DFT results

Zr₂TiAu in P4/mmm, #123 was studied in r²SCAN, where its D(E) averaged from about 0.2 eV below to about 0.2 eV above E_F equals 0.859 states/eV per atom, its ⟨v_F⟩ equals 2.625 10⁵ m/s, its direction-averaged Drude plasma frequency equals 3.199 eV, its ħω_p,ab equals 3.486 eV, its c-axis Drude plasma frequency equals 2.531 eV and its orientation-averaged ρλ product equals 16.69 10⁻¹⁶ Ω m².
Ni₂In in Fd-3m, #227 (constrained to the Cu₂In lattice) was studied in PBEsol, where its D(E) averaged from about 0.2 eV below to about 0.2 eV above E_F equals 1.439 states/eV per atom and its highest spin moment of any atom equals 0.000 Bohr magnetons.
Within r²SCAN+D3(BJ), AuPd₃ in I4/mmm, #139 is found to have a D(E) averaged from about 0.2 eV below to about 0.2 eV above E_F of 1.494 states/eV per atom and a ⟨v_F⟩ of 2.480 10⁵ m/s.
VCrO2 in R-3m (on the lattice of VMoO2) was studied in PBEsol+SOC, where its D(E) averaged from about 0.2 eV below to about 0.2 eV above E_F equals 0.711 states/eV per atom, its highest spin moment of any atom equals 2.615 Bohr magnetons and its maximum on-site orbital magnetic moment (absolute value) equals 0.018 Bohr magnetons.
PbHgS₂ in Amm2, #38 was studied in r²SCAN+rVV10+SOC, where its D(E) averaged from about 0.2 eV below to about 0.2 eV above E_F equals 0.358 states/eV per atom and its ⟨v_F⟩ equals 3.501 10⁵ m/s.
ZrTiSi₄ in C2/m, #12 was studied in HSE06, where its D(E) averaged from about 0.2 eV below to about 0.2 eV above E_F equals 0.387 states/eV per atom.
InAl2PAs2 in Immm (on the lattice of GaAl2PAs2) was studied in r²SCAN+SOC, where its D(E) averaged from about 0.2 eV below to about 0.2 eV above E_F equals 0.317 states/eV per atom.
Within LDA, Cs3AgTe in P63/m (-1.5% uniaxial strain along [0001]) (remark: doubtful) is found to have a D(E) averaged from about 0.2 eV below to about 0.2 eV above E_F of 0.356 states/eV per atom.
RbK₃N₄F₂ in Cm, #8 (under an applied pressure of 10 GPa) was studied in HSE06, where its D(E) averaged from about 0.2 eV below to about 0.2 eV above E_F equals 0.294 states/eV per atom.
Pd₂In₃ in P-3m1, #164 ((0001) plane strained biaxially by -0.8%) was studied in PBEsol, where its D(E) averaged from about 0.2 eV below to about 0.2 eV above E_F equals 0.288 states/eV per atom.
NbSiP in P4/nmm (+1.5% shear strain between [001] and [110]) was studied in OFR2, where its D(E) averaged from about 0.2 eV below to about 0.2 eV above E_F equals 0.220 states/eV per atom, its elastic strain energy equals 0.256 meV atom⁻¹ and its shear stress σ_s equals 0.569 GPa.
YVOSe₂ in C2/m, #12 (under an applied pressure of 2.5 GPa) was studied in r²SCAN+D3(BJ), where its D(E) averaged from about 0.2 eV below to about 0.2 eV above E_F equals 0.101 states/eV per atom, its degree of spin polarisation around E_F equals 80.82 % and its highest spin moment of any atom equals 1.907 Bohr magnetons.